Simulation summary

## W2MoCrN4 [P-6]
BEEF-vdW results
remark: doubtful: it includes the strain energy of another functional's geometry
E − E(P-6m2 ordering): -13.34 meV/atom

## ordered Hf0.5Ti1.5Sn [P-3m1], P-3m1 order with 57% unlike pairs
RPA@r2SCAN results
E − E(P-6m2 ordering): -73.53 meV/atom

## Cr2CN [Pmmn]
RPA@r2SCAN results
E − E(P-6m2 ordering): 6.085 meV/atom

## HfZrSbAs [P3m1]
AM05 results
remark: doubtful: it includes the strain energy of another functional's geometry
E − E(P-6m2 ordering): 1.161 meV/atom

## Na2AgAuTe2 [Ama2]
AM05 results
remark: doubtful: it includes the strain energy of another functional's geometry
E − E(P-6m2 ordering): 4.657 meV/atom

## AgAuIn4 [Amm2]
HSE06 results
remark: doubtful: it includes the strain energy of another functional's geometry
E − E(P-6m2 ordering): -2.561 meV/atom

## Ca2Cu2AsSb [Pmma]
r²SCAN results
E − E(P-6m2 ordering): -7.432 meV/atom

## YRu3AlSn [P6/mmm]
MS2 results
remark: doubtful: it includes the strain energy of another functional's geometry
E − E(P-6m2 ordering): -0.312 meV/atom